First-principles data

According to r2SCAN, PbY2Te4 [P2/m] has a lattice thermal conductivity along a at 300 K by the Boltzmann equation in r2SCAN of 1.12 W/(m K), a lattice thermal conductivity along b at 300 K by the Boltzmann equation in r2SCAN of 1.46 W/(m K), a lattice thermal conductivity along c at 300 K by the Boltzmann equation in r2SCAN of 0.99 W/(m K), a free path beyond which half of the heat is carried at 300 K by the Boltzmann equation in r2SCAN of 18.4 nm, a mean lattice thermal conductivity with one isotope of each element at 300 K by the Boltzmann equation in r2SCAN of 1.15 W/(m K) and a share of the heat-carrying phonons' scattering that is by four-phonon collisions at 300 K by the Boltzmann equation in r2SCAN of 11.2 %.
According to r2SCAN, La₂Sn₂O₇ pyrochlore has a lattice thermal conductivity along a at 300 K by the Boltzmann equation in r2SCAN of 7.32 W/(m K), a lattice thermal conductivity along b at 300 K by the Boltzmann equation in r2SCAN of 7.32 W/(m K), a lattice thermal conductivity along c at 300 K by the Boltzmann equation in r2SCAN of 7.32 W/(m K), a free path beyond which half of the heat is carried at 300 K by the Boltzmann equation in r2SCAN of 126.3 nm, a mean lattice thermal conductivity with one isotope of each element at 300 K by the Boltzmann equation in r2SCAN of 7.34 W/(m K) and a share of the heat-carrying phonons' scattering that is by four-phonon collisions at 300 K by the Boltzmann equation in r2SCAN of 6.0 %.
At the r2SCAN+rVV10 level, Pr3GaTe2 [Fddd] (remark: without scattering by electrons; metallic, and in good metals electrons carry most of the heat; the lattice part leaves out scattering by electrons, so may be too high) shows a lattice thermal conductivity along a at 300 K by the Boltzmann equation in r2SCAN of 11.07 W/(m K), a lattice thermal conductivity along b at 300 K by the Boltzmann equation in r2SCAN of 11.89 W/(m K), a lattice thermal conductivity along c at 300 K by the Boltzmann equation in r2SCAN of 9.64 W/(m K), a mean lattice thermal conductivity with one isotope of each element at 300 K by the Boltzmann equation in r2SCAN of 11.01 W/(m K) and a lattice thermal conductivity in its best direction at 300 K by the Boltzmann equation in r2SCAN of 11.89 W/(m K).
According to r2SCAN, zinc-blende BP [F4̄3m, No. 216] has a lattice thermal conductivity along a at 300 K by the Boltzmann equation in r2SCAN of 469.91 W/(m K), a lattice thermal conductivity along b at 300 K by the Boltzmann equation in r2SCAN of 469.91 W/(m K), a lattice thermal conductivity along c at 300 K by the Boltzmann equation in r2SCAN of 469.91 W/(m K), a free path beyond which half of the heat is carried at 300 K by the Boltzmann equation in r2SCAN of 632.1 nm, a mean lattice thermal conductivity with one isotope of each element at 300 K by the Boltzmann equation in r2SCAN of 523.36 W/(m K) and a share of the heat-carrying phonons' scattering that is by four-phonon collisions at 300 K by the Boltzmann equation in r2SCAN of 2.0 %. In the lab, BP (F-43m) shows a thermal conductivity of 500 W/(m K) (cubic, 298 K) and a thermal conductivity of 4.6 W/(cm K) (zincblende).
At the r2SCAN level, perovskite YGaO₃ shows a lattice thermal conductivity along a at 300 K by the Boltzmann equation in r2SCAN of 6.65 W/(m K), a lattice thermal conductivity along b at 300 K by the Boltzmann equation in r2SCAN of 7.44 W/(m K), a lattice thermal conductivity along c at 300 K by the Boltzmann equation in r2SCAN of 7.27 W/(m K), a free path beyond which half of the heat is carried at 300 K by the Boltzmann equation in r2SCAN of 40.2 nm, a mean lattice thermal conductivity with one isotope of each element at 300 K by the Boltzmann equation in r2SCAN of 7.15 W/(m K) and a share of the heat-carrying phonons' scattering that is by four-phonon collisions at 300 K by the Boltzmann equation in r2SCAN of 5.2 %.
At the r2SCAN level, defect chalcopyrite ZnGa₂Te₄ shows a lattice thermal conductivity along a at 300 K by the Boltzmann equation in r2SCAN of 5.44 W/(m K), a lattice thermal conductivity along b at 300 K by the Boltzmann equation in r2SCAN of 5.44 W/(m K), a lattice thermal conductivity along c at 300 K by the Boltzmann equation in r2SCAN of 6.28 W/(m K), a free path beyond which half of the heat is carried at 300 K by the Boltzmann equation in r2SCAN of 98.3 nm, a mean lattice thermal conductivity with one isotope of each element at 300 K by the Boltzmann equation in r2SCAN of 5.86 W/(m K) and a share of the heat-carrying phonons' scattering that is by four-phonon collisions at 300 K by the Boltzmann equation in r2SCAN of 7.8 %.
At the r2SCAN+rVV10 level, Mg₂CdS₃ [Cc, No. 9] shows a lattice thermal conductivity along a at 300 K by the Boltzmann equation in r2SCAN of 7.81 W/(m K), a lattice thermal conductivity along b at 300 K by the Boltzmann equation in r2SCAN of 6.67 W/(m K), a lattice thermal conductivity along c at 300 K by the Boltzmann equation in r2SCAN of 8.16 W/(m K), a free path beyond which half of the heat is carried at 300 K by the Boltzmann equation in r2SCAN of 160.0 nm, a mean lattice thermal conductivity with one isotope of each element at 300 K by the Boltzmann equation in r2SCAN of 7.61 W/(m K) and a share of the heat-carrying phonons' scattering that is by four-phonon collisions at 300 K by the Boltzmann equation in r2SCAN of 12.0 %.
According to r2SCAN, ScCrO3 [Pnma] (remark: without scattering by spins) has a lattice thermal conductivity along a at 300 K by the Boltzmann equation in r2SCAN of 7.12 W/(m K), a lattice thermal conductivity along b at 300 K by the Boltzmann equation in r2SCAN of 6.11 W/(m K), a lattice thermal conductivity along c at 300 K by the Boltzmann equation in r2SCAN of 5.38 W/(m K), a mean lattice thermal conductivity with one isotope of each element at 300 K by the Boltzmann equation in r2SCAN of 6.24 W/(m K) and a lattice thermal conductivity in its best direction at 300 K by the Boltzmann equation in r2SCAN of 7.12 W/(m K).
According to r2SCAN, Mg₂GaSbO₆ [R3, No. 146] has a lattice thermal conductivity along a at 300 K by the Boltzmann equation in r2SCAN of 11.90 W/(m K), a lattice thermal conductivity along b at 300 K by the Boltzmann equation in r2SCAN of 11.90 W/(m K), a lattice thermal conductivity along c at 300 K by the Boltzmann equation in r2SCAN of 13.64 W/(m K), a free path beyond which half of the heat is carried at 300 K by the Boltzmann equation in r2SCAN of 72.0 nm, a mean lattice thermal conductivity with one isotope of each element at 300 K by the Boltzmann equation in r2SCAN of 12.59 W/(m K) and a share of the heat-carrying phonons' scattering that is by four-phonon collisions at 300 K by the Boltzmann equation in r2SCAN of 3.9 %.
At the r2SCAN level, MgSb2O6 [P42/mnm] shows a lattice thermal conductivity along a at 300 K by the Boltzmann equation in r2SCAN of 27.60 W/(m K), a lattice thermal conductivity along b at 300 K by the Boltzmann equation in r2SCAN of 27.60 W/(m K), a lattice thermal conductivity along c at 300 K by the Boltzmann equation in r2SCAN of 33.09 W/(m K), a free path beyond which half of the heat is carried at 300 K by the Boltzmann equation in r2SCAN of 112.0 nm, a mean lattice thermal conductivity with one isotope of each element at 300 K by the Boltzmann equation in r2SCAN of 29.90 W/(m K) and a share of the heat-carrying phonons' scattering that is by four-phonon collisions at 300 K by the Boltzmann equation in r2SCAN of 2.4 %.
At the r2SCAN level, TlBS2 [R-3m] shows a lattice thermal conductivity along a at 300 K by the Boltzmann equation in r2SCAN of 1.10 W/(m K), a lattice thermal conductivity along b at 300 K by the Boltzmann equation in r2SCAN of 1.10 W/(m K), a lattice thermal conductivity along c at 300 K by the Boltzmann equation in r2SCAN of 0.32 W/(m K), a free path beyond which half of the heat is carried at 300 K by the Boltzmann equation in r2SCAN of 3.2 nm, a mean lattice thermal conductivity with one isotope of each element at 300 K by the Boltzmann equation in r2SCAN of 0.85 W/(m K) and a share of the heat-carrying phonons' scattering that is by four-phonon collisions at 300 K by the Boltzmann equation in r2SCAN of 18.5 %.
At the r2SCAN+rVV10 level, Cu₂ZnSnTe₂S₂ [C2, No. 5] shows a lattice thermal conductivity along a at 300 K by the Boltzmann equation in r2SCAN of 7.02 W/(m K), a lattice thermal conductivity along b at 300 K by the Boltzmann equation in r2SCAN of 7.32 W/(m K), a lattice thermal conductivity along c at 300 K by the Boltzmann equation in r2SCAN of 7.18 W/(m K), a free path beyond which half of the heat is carried at 300 K by the Boltzmann equation in r2SCAN of 128.3 nm, a mean lattice thermal conductivity with one isotope of each element at 300 K by the Boltzmann equation in r2SCAN of 7.21 W/(m K) and a share of the heat-carrying phonons' scattering that is by four-phonon collisions at 300 K by the Boltzmann equation in r2SCAN of 16.1 %.
At the r2SCAN+rVV10 level, CuHg2AlTe4 [Pmn21] shows a lattice thermal conductivity along a at 300 K by the Boltzmann equation in r2SCAN of 1.38 W/(m K), a lattice thermal conductivity along b at 300 K by the Boltzmann equation in r2SCAN of 0.83 W/(m K), a lattice thermal conductivity along c at 300 K by the Boltzmann equation in r2SCAN of 1.02 W/(m K), a free path beyond which half of the heat is carried at 300 K by the Boltzmann equation in r2SCAN of 59.4 nm, a mean lattice thermal conductivity with one isotope of each element at 300 K by the Boltzmann equation in r2SCAN of 1.08 W/(m K) and a share of the heat-carrying phonons' scattering that is by four-phonon collisions at 300 K by the Boltzmann equation in r2SCAN of 25.5 %.
At the r2SCAN+rVV10 level, Y₃AlSe₆ [Cmc2₁, No. 36] shows a lattice thermal conductivity along a at 300 K by the Boltzmann equation in r2SCAN of 2.70 W/(m K), a lattice thermal conductivity along b at 300 K by the Boltzmann equation in r2SCAN of 2.00 W/(m K), a lattice thermal conductivity along c at 300 K by the Boltzmann equation in r2SCAN of 2.76 W/(m K), a free path beyond which half of the heat is carried at 300 K by the Boltzmann equation in r2SCAN of 43.7 nm, a mean lattice thermal conductivity with one isotope of each element at 300 K by the Boltzmann equation in r2SCAN of 2.51 W/(m K) and a share of the heat-carrying phonons' scattering that is by four-phonon collisions at 300 K by the Boltzmann equation in r2SCAN of 4.4 %.
According to r2SCAN+rVV10, chalcopyrite AgGaSe2 [I-42d] has a lattice thermal conductivity along a at 300 K by the Boltzmann equation in r2SCAN of 0.70 W/(m K), a lattice thermal conductivity along b at 300 K by the Boltzmann equation in r2SCAN of 0.70 W/(m K), a lattice thermal conductivity along c at 300 K by the Boltzmann equation in r2SCAN of 0.61 W/(m K), a free path beyond which half of the heat is carried at 300 K by the Boltzmann equation in r2SCAN of 4.1 nm, a mean lattice thermal conductivity with one isotope of each element at 300 K by the Boltzmann equation in r2SCAN of 0.67 W/(m K) and a share of the heat-carrying phonons' scattering that is by four-phonon collisions at 300 K by the Boltzmann equation in r2SCAN of 33.0 %. Experiment gives it a thermal conductivity of 1.1 W/(m K) (single crystal, in the basal plane) and a thermal conductivity of 1 W/(m K) (single crystal, along c).
At the r2SCAN level, rock-salt HoN shows a lattice thermal conductivity along a at 300 K by the Boltzmann equation in r2SCAN of 21.40 W/(m K), a lattice thermal conductivity along b at 300 K by the Boltzmann equation in r2SCAN of 21.40 W/(m K), a lattice thermal conductivity along c at 300 K by the Boltzmann equation in r2SCAN of 21.40 W/(m K), a free path beyond which half of the heat is carried at 300 K by the Boltzmann equation in r2SCAN of 27.5 nm, a mean lattice thermal conductivity with one isotope of each element at 300 K by the Boltzmann equation in r2SCAN of 21.40 W/(m K) and a share of the heat-carrying phonons' scattering that is by four-phonon collisions at 300 K by the Boltzmann equation in r2SCAN of 13.0 %.